Computed values

- 4H-SiC(000-1), with one H on each top C atom, after adsorbing 12.2 O per nm², reaction 1/2 O2(g) → O(surface), 0.98 nm² cell: rev-vdW-DF2//r2SCAN+rVV10 (remark: r2SCAN+rVV10 missed its lab check on metals; a rebuilt layer, which a real surface needn't reach; on the hexagonally stacked one of this polytype's two terraces) mean reaction energy (from zero up to this coverage) -3.13 eV, mean reaction energy (from 6.1 per nm² up to this coverage) -3.91 eV
- bare buckled-dimer Ge(100), p(2×2) cell, following sulfur adsorption to 3.1 × 10¹⁴ cm⁻², reaction H2S(g) → S(surface) + H2(g), surface area of 1.28 nm² per cell: RPBE//r2SCAN+rVV10 (remark: r2SCAN+rVV10 missed its lab check on metals; a rebuilt layer, which a real surface needn't reach) mean reaction energy (from zero up to this coverage) -0.55 eV